Calculated properties

monoclinic Ta2Se3S2 (C2/m)
functional: MACE-MPA-0 (machine-learned potential)
remark: doubtful: it includes the strain energy of another functional's geometry
mixing enthalpy with respect to C2/m Ta2S5 and C2/m Ta2Se5: 2.501 meV/atom